* NaCdAs [No. 62]: DFT (r2SCAN) field gradient Vzz (Na) 0.19 ×10²¹ V/m², field gradient's asymmetry (Na) 0.58, quadrupole coupling size (Na) 0.479 MHz, highest NQR line (Na) 0.252 MHz, field gradient Vzz (Cd) -2.39 ×10²¹ V/m², field gradient's asymmetry (Cd) 0.88
* CsNaPtSb2 [No. 63]: r²SCAN+rVV10 mean electron mass 0.63 m_e
* Ba2LaNb5O15 [P4/mbm]: DFT (r2SCAN) electrons per atom (filled shells, Nb 4d) 2.6, band centre from the Fermi level (filled shells, Nb 4d) -6.43 eV, electrons per atom (filled shells, O 2p) 4.9, band centre from the Fermi level (filled shells, O 2p) -5.56 eV
* Cs3La2CeS6 [No. 12]: r²SCAN+rVV10 other spins edge below the valence band top 2.02 eV, other spins edge above the conduction band bottom 0.04 eV
* CuNiP2O7 [No. 5]: r²SCAN+U calculated band gap 1.93 eV
* C18H13FO2 [No. 4]: r²SCAN+rVV10 mean Bader charge (C) 0.09 e, mean Bader charge (H) 0.11 e, mean Bader charge (O) -1.22 e, mean Bader charge (F) -0.70 e
* KNaWS4 [No. 11]: r²SCAN+rVV10 distance to the next valence band 0.00 eV
* TaIrSi [No. 11]: DFT (r2SCAN) colour CIELAB (L*) 78, colour CIELAB (a*) -1, colour CIELAB (b*) 2, colour CIELAB (C*) 2